- WPt [P2/m]: GGA-PBEsol G-modulus 108 GPa, Young's modulus (Y) 289 GPa
- Sc2HfSe5 [C2/m]: r²SCAN+rVV10 G-modulus 31 GPa, Young's modulus (Y) 75 GPa
- Sc2S3-type Lu₂Se₃: r²SCAN G-modulus 33 GPa, Young's modulus (Y) 80 GPa
- InTlAgCa [P2₁/m]: r²SCAN G-modulus 19 GPa, Young's modulus (Y) 49 GPa
- VTaSiO₇ [P2₁3]: r²SCAN G-modulus 48 GPa, Young's modulus (Y) 126 GPa
- Hf₃Si₂₁N₃₂ [P6̄]: r²SCAN G-modulus 123 GPa, Young's modulus (Y) 311 GPa
- Ir₈Li₃Ge₅ [Pm3̄m]: GGA-PBEsol G-modulus 97 GPa, Young's modulus (Y) 256 GPa
- Bi2HgO4 [P-1]: r²SCAN+rVV10 G-modulus 20 GPa, Young's modulus (Y) 51 GPa
- TlDyP2Se6 [P21]: r²SCAN+rVV10 G-modulus 16 GPa, Young's modulus (Y) 40 GPa
- WBeO₄ [I4̄]: r²SCAN+rVV10 G-modulus 11 GPa, Young's modulus (Y) 21 GPa
- W₈TaGaSe₃S₁₅ [P3̄m1]: r²SCAN G-modulus 26 GPa, Young's modulus (Y) 62 GPa
- pyrolusite (MnO₂): r²SCAN+U G-modulus 119 GPa, Young's modulus (Y) 308 GPa
- NaNb2O4 [Pmmn]: r²SCAN G-modulus 44 GPa, Young's modulus (Y) 117 GPa
- TaZr₃N₄ [P4/mmm]: r²SCAN G-modulus 153 GPa, Young's modulus (Y) 389 GPa
- Re₂Mo₃Ba₃Cs₂O₂₀ [I4̄]: r²SCAN G-modulus 12 GPa, Young's modulus (Y) 31 GPa
- CoGeTe [Pbca]: r²SCAN G-modulus 87 GPa, Young's modulus (Y) 207 GPa